Calculations on the product complex of the gas-phase ligand exchange SnCl4 + Ga(CH3)3 → Sn(CH3)Cl3 + Ga(CH3)2Cl (singlet) with ωB97X-D3(BJ) yield a r_Ga–Cl (bond formed during the reaction) of 2.27 Å and a Mayer bond order of the Ga–Cl bond formed in the reaction of 0.70.